We ran r2SCAN on orthorhombic YZnInS3 (Cmcm, no. 63) and found that its Zn–S nearest-neighbor distance is 2.30 angstrom, its Y–S nearest-neighbor distance is 2.74 angstrom and its In–S nearest-neighbor distance is 3.29 angstrom.
We ran r2SCAN on Ti6NbIr5 (Immm) and found that its Ti–Ir nearest-neighbor distance is 2.64 angstrom and its Ti–Nb nearest-neighbor distance is 2.68 angstrom.
We ran r2SCAN on tetragonal Mg2Rh5ZnP2 (P4/mbm, no. 127) and found that its imaginary dielectric function ε_2 (interband only) at 0.5 eV is 52, its imaginary dielectric function ε_2 (interband only) at 0.75 eV is 44, its imaginary dielectric function ε_2 (interband only) at 1 eV is 35, its imaginary dielectric function ε_2 (interband only) at 1.25 eV is 33, its imaginary dielectric function ε_2 (interband only) at 1.5 eV is 23 and its imaginary dielectric function ε_2 (interband only) at 2 eV is 15.
When monoclinic CuCoRhF6 (Pc, no. 7) is calculated with HSE06, the largest absolute integrated magnetization in any Co atomic sphere is 2.63 Bohr magnetons, the largest absolute integrated magnetization in any Cu atomic sphere is 0.79 Bohr magnetons and the largest absolute integrated magnetization in any Rh atomic sphere is 0.70 Bohr magnetons.
When triclinic ordered Ba0.25Sr0.75BiO3 (P1, no. 1) is calculated with r2SCAN, the single-crystal elastic constant C24 is 0.9 GPa, the single-crystal elastic constant C25 is 6.5 GPa, the single-crystal elastic constant C26 is 2.0 GPa, the single-crystal elastic constant C34 is 1.2 GPa, the single-crystal elastic constant C35 is -8.0 GPa and the single-crystal elastic constant C36 is 0.4 GPa.
When tetragonal Ba5Ca (P4/mmm, no. 123) is calculated with r2SCAN, the bulk modulus is 9.3 GPa.
When monoclinic Y3SnTe2 (C2/c, no. 15) is calculated with HSE06, the theoretical E_g (with SOC) is 0.00 eV.
We ran r2SCAN on orthorhombic V5Fe6Ga (Immm, no. 71) and found that its 4p orbital population per Ga atom (occupied states) is 3.0 and its DOS-weighted average of E − E_F over occupied Ga 4p states is -3.67 eV.